r²SCAN+rVV10 run on AgInMg2S4 (I-42m) finished: volume = 23.3 Å³ per atom
DD-r²SCANH with spin-orbit coupling run on MgO5Sn2 (Cmcm) finished: computed band gap = 5.10 eV
r²SCANh run on Zn8Ge3Si4CP16 (I-4) finished: computed band gap with spin-orbit coupling = 1.64 eV, density = 3.80 g/cm³, energy above competing phases = 84 meV/atom
DFT (r2SCAN) run on GeN4SnZn2 (Pmn2_1) finished: electrons' distance to the next band at their edge = 2.25 eV, holes' least distance to the next band, among the states near their edge = 0.11 eV, hole mass in the lightest direction = 0.38 mₑ, hole mass in the heaviest direction = 2.88 mₑ, distance from the holes' edge to the other spin's = 0.00 eV, holes' distance to the next band at their edge = 0.20 eV
hybrid DFT (HSE06) run on Na2SnO3 (C2/c) finished: volume = 12.1 Å³ per atom
DFT (r2SCAN) run on AuB2K3Pt6 (R-3m) finished: density = 11.83 g/cm³, energy above competing phases = -23 meV/atom, cohesive energy = 4.75 eV/atom, states at Fermi level = 0.29 per eV per atom
r²SCAN+rVV10 run on delafossite CuO2Y (R-3m) finished: shear modulus = 36 GPa, Young's modulus = 98 GPa
HSE06, as a correction to r²SCAN run on BaNb2O6(100) surface (Fm-3m) (remark: the crystal distorts in a learned potential) finished: electron affinity by HSE06 = 3.29 eV, ionisation energy by HSE06 at the most stable face = 6.05 eV
r²SCAN+rVV10, against HSE06's band edges run on S2Sc2Te (Immm), H_i finished: defect's deepest level, from the nearer band edge = 0.29 eV, defect's donor level, below the conduction-band bottom = 0.29 eV, defect's acceptor level, above the valence-band top = 1.24 eV, formation energy of interstitial H⁺ at the valence-band top = 0.46 eV
DFT (r2SCAN) run on MnSiO3 (C2/c), (110) surface finished: ionization potential = 5.73 eV
r²SCAN+U run on Ba6Fe4La2O15 (Cc), Mg_i (remark: with the framework broken) finished: binding energy of one added Mg atom = -0.10 eV
RPBE run on Ga2SbTe3(010) surface (Immm) finished: work function = 4.50 eV
the study of a defect (r²SCAN, along one configuration coordinate) run on O2Si (Cm), Al_Si finished: width of the defect's emission band at half its height, at 300 K = 0.90 eV, defect's Huang-Rhys factor = 16.7
DFT (r2SCAN) run on Pt3Be2 (P-3m1), (21-32) surface finished: work function = 4.99 eV
r²SCAN+D4 run on CY3(015) surface (Immm) finished: work function = 3.26 eV
r²SCAN+rVV10 run on As2CuYZn (P3m1) finished: computed least direct gap = 0.78 eV